Calculated properties

tetragonal HfTa2W3C6 (hafnium tantalum tungsten carbide) [P4mm, #99] | HSE06 | density of states N(E) averaged over approximately E_F ± 0.4 eV: 0.322 states/eV per atom
monoclinic intermetallic CrRh2 [C2/m, #12] | r²SCAN | density of states N(E) averaged over approximately E_F ± 0.4 eV: 1.078 states/eV per atom | maximum local spin moment: 2.756 μB
cubic Sr3FeO (strontium iron oxide) [Pm-3m, #221] | PBEsol+SOC | density of states N(E) averaged over approximately E_F ± 0.4 eV: 1.324 states/eV per atom | maximum local spin moment: 2.835 μB | highest atom-resolved orbital moment m_L in absolute value: 0.219 μB
tetragonal ZnPtNi2N (zinc platinum nickel nitride) [P4/mmm, #123] | PBEsol | density of states N(E) averaged over approximately E_F ± 0.4 eV: 0.704 states/eV per atom | Hill-averaged shear modulus G_H: 65.32 GPa | modulus of elasticity (Hill average): 177.8 GPa | elastic stiffness c11: 383.6 GPa | elastic stiffness c12: 190.0 GPa | elastic stiffness c13: 157.1 GPa
cubic intermetallic AuInPd [F-43m, #216] | PBEsol | density of states N(E) averaged over approximately E_F ± 0.4 eV: 0.449 states/eV per atom | highest Γ-point phonon frequency of the simulation cell: 173.2 cm^-1
hexagonal Zr4AlB7 (zirconium aluminum boride) [P-6m2, #187] | r²SCAN | density of states N(E) averaged over approximately E_F ± 0.4 eV: 0.112 states/eV per atom | highest Γ-point phonon frequency of the simulation cell: 786.9 cm^-1
CrHfAs2 [P-3m1] | N12 | density of states N(E) averaged over approximately E_F ± 0.4 eV: 0.559 states/eV per atom | maximum local spin moment: 2.255 μB
monoclinic La2Ba2TeS3 [Cm, #8] | r²SCAN | density of states N(E) averaged over approximately E_F ± 0.4 eV: 0.449 states/eV per atom | highest Γ-point phonon frequency of the simulation cell: 225.2 cm^-1 | excess enthalpy over a mechanical mixture of R-3m BaLaTe2 and R-3m BaLaS2: 38.41 meV atom⁻¹
monoclinic Pb3SnGe2Si2 [C2, #5] | r²SCAN | density of states N(E) averaged over approximately E_F ± 0.4 eV: 0.136 states/eV per atom | excess enthalpy over a mechanical mixture of I212121 Sn2GeSi and I212121 Pb2GeSi: 0.979 meV atom⁻¹
tetragonal IrCoGe4 (iridium cobalt germanide) [P4/mmm, #123] | vdW-DF3-opt2 | density of states N(E) averaged over approximately E_F ± 0.4 eV: 0.453 states/eV per atom
rhombohedral CdNSe3 [R-3, #148] | HISS | density of states N(E) averaged over approximately E_F ± 0.4 eV: 0.147 states/eV per atom
orthorhombic intermetallic WCrMo [Fmm2, #42] | PBEsol | density of states N(E) averaged over approximately E_F ± 0.4 eV: 0.681 states/eV per atom | highest Γ-point phonon frequency of the simulation cell: 305.2 cm^-1 | excess enthalpy over a mechanical mixture of I4/mmm WCr2 and I4/mmm WMo2: 36.48 meV atom⁻¹